DFT results

formula	space group	case	theory	remark	result
aqueous C2H5N4⁺	-	singlet, protonated at ring N ×2; ligand, in any protonation state: 3-amino-1,2,4-triazole	B3LYP-D4/C-PCM with 12 explicit outer waters	-	average number of HBs donated to the outer solvating waters 4; average number of hydrogen bonds accepted from outer-sphere water molecules 1.7
Mg-Ag-In compound MgAg2In	Fm-3m, No. 225	-	DFT-r2SCAN	the lattice has imaginary phonons at 295 K in one or more functionals	lattice parameter a 6.692 angstrom
surface reaction CoCl2* + SiI3* ⟶ CoCl* + SiClI3* on the Si-terminated CoSi2(111) slab	-	-	r²SCAN+rVV10//rev-vdW-DF2	the same calculation in rev-vdW-DF2 missed its lab check; further bonds break past the saddle; the top lies below the separated reactants or products	energy barrier measured from the isolated adsorbed reactants 1.05 eV
zirconium nitride ZrN	Fm-3m, No. 225	Cl hopping between interstitial positions, at rest Cl takes a site of N and pushes that atom out, under 1 bar each of HCl and H2, as if the solution stayed dilute and no compound formed	r²SCAN + harmonic transition-state theory	not checked against measurements; the small cell strains the interstitial, raising its energy; the small cell strains the saddle, raising its energy	common logarithm of the permeability coefficient in atoms per metre per second at 100 °C -112.5; common logarithm of the permeability coefficient in atoms per metre per second at 400 °C -54.8; common logarithm of the permeability coefficient in atoms per metre per second at 800 °C -27.9